First-principles data

an O vacancy near the interface of amorphous HfO2 on monolayer WSe2, 1.5 Å into the amorphous HfO2 from interface 2, at a site bonded to 3 Hf by r2SCAN+rVV10 (remark: one site in one model; one charge is only metastable; a nearby site is lower; a lower state of another sort isn't counted; a lower structure may be missing; the same calculation in HSE06 missed its lab check) → thermodynamic charge transition level ε(+2/+1) relative to the valence band maximum of monolayer WSe2 1.46 eV